Computed values

[HSE06] rhombohedral Ni₂PtSi₃ (112̄0) (R3m), d_slab = 5.6 Å (remark: doubtful: the cells may differ in a second way, such as a distortion that only some of them made, so their differences needn't come from the stated change): work function = 4.9 eV
[HSE06] orthorhombic CoTa₅ (010) (Cmmm), d_slab = 6.6 Å: work function = 4.8 eV
[HSE06] V2Ru2Ga (Cmcm), (110) surface, 8.9 Å film: work function = 3.7 eV
[PBEsol] hexagonal Sn₂Ga₃AgCa₃ (101̄0) (P6̄2m), d_slab = 18.8 Å: work function = 3.2 eV
[r²SCAN] tetragonal Ag₄CaP₂ (001) (P4₂/mnm), d_slab = 10.2 Å: work function = 4.5 eV
[HSE06] tetragonal AgPd₂Sc₂ (100) (P4/mbm), d_slab = 11.0 Å: work function = 3.6 eV
[HISS] triclinic Mo₆Nb₂Ti (001) (P1̄), d_slab = 15.1 Å: work function = 4.0 eV
[HSE12s] ScFeSi (P4/nmm), (100) surface, 9.7 Å film (remark: doubtful): work function = 3.9 eV